Formula & Symmetry & Case & Theory & Ionization potential (IP) [eV] \\
\hline
cubic HgCd₃Te₄ (210) surface & P4̄3m, No. 215 & a half-occupied layer of Cd termination above a half-occupied layer of Te, Cd (out of HgCd) and 2 Te, from the bulk band edges & HSE06 & 5.37 \\
SnGeTe2 & R-3m & (10-11) surface, ending in half a plane of Ge over Te, from the bulk band edges & HSE06 & 4.30 \\